Simulation summary

[B2GP-PLYP-D3(BJ)//ωB97X-D3(BJ)] the gas-phase dissociative ionization e⁻ + GeBr3I → GeBr3⁺ + I + 2 e⁻ (remark: not checked against measurements): thermochemical threshold energy at 0 K = 10.52 eV
[PBE0-D3(BJ)//ωB97X-D3(BJ)] the gas-phase dissociative electron attachment e⁻ + isoprene → CH3C(CH2)CHCH + H⁻, parent molecule: 2-methyl-1,3-butadiene (remark: not checked against measurements): thermochemical threshold energy at 0 K = 3.98 eV
[PBE0-D3(BJ)//ωB97X-D3(BJ)] the gas-phase dissociative ionization e⁻ + GaClBr2 → GaBr2 + Cl⁺ + 2 e⁻ (remark: not checked against measurements): thermochemical threshold energy at 0 K = 16.95 eV
[r²SCAN-D4//ωB97X-D3(BJ)] the gas-phase dissociative ionization e⁻ + WO2Me2 → WO2Me + CH3⁺ + 2 e⁻ (remark: not checked against measurements): thermochemical threshold energy at 0 K = 13.56 eV
[B2GP-PLYP-D3(BJ)//ωB97X-D3(BJ)] electron-impact ion-pair formation from gas-phase SeOF2 giving SeF2⁺ and O⁻ (remark: not checked against measurements): thermochemical threshold energy at 0 K = 12.92 eV
[ωB97M-V//ωB97X-D3(BJ)] gas-phase dissociative ionization e⁻ + ZrCp(OH) → Zr(OH)⁺ + Cp + 2 e⁻ (remark: not checked against measurements): thermochemical threshold energy at 0 K = 10.69 eV
[PBE0-D3(BJ)//ωB97X-D3(BJ)] gas-phase negative ion formation via e⁻ + PtOF2 → PtOF + F⁻ (remark: not checked against measurements; a ground state's spin is unsure): thermochemical threshold energy at 0 K = -0.62 eV
[r²SCAN-D4//ωB97X-D3(BJ)] the gas-phase dissociative ionization e⁻ + ZnEt(NCO) → Zn(NCO)⁺ + C2H5 + 2 e⁻ (remark: not checked against measurements): thermochemical threshold energy at 0 K = 11.87 eV
[B2GP-PLYP-D3(BJ)//ωB97X-D3(BJ)] gas-phase dissociative ionization e⁻ + Te(OH)(OiPr) → Te(OH)⁺ + OiPr + 2 e⁻ (remark: not checked against measurements): thermochemical threshold energy at 0 K = 11.02 eV
[B2GP-PLYP-D3(BJ)//ωB97X-D3(BJ)] gas-phase dissociative ionization e⁻ + MoCpCl(CO)3 → MoCl(CO)3 + Cp⁺ + 2 e⁻ (remark: not checked against measurements): thermochemical threshold energy at 0 K = 11.84 eV
[r²SCAN-D4//ωB97X-D3(BJ)] the gas-phase dissociative ionization e⁻ + TeOF3 → TeOF2⁺ + F + 2 e⁻ (remark: not checked against measurements): thermochemical threshold energy at 0 K = 13.04 eV
[CCSD(T)//ωB97X-D3(BJ)] Pt(CO)2⁻ + Br dissociation channel of electron attachment to an isolated PtBr(CO)2 molecule (remark: not checked against measurements): thermochemical threshold energy at 0 K = 0.66 eV